- CsSiCl3 (space group R3m): HSE06 hybrid DFT computed E_g 3.2 eV
- Ru6Ag5Zn2Al2Ge3 (space group P4/mmm): r2SCAN meta-GGA compression modulus 160 GPa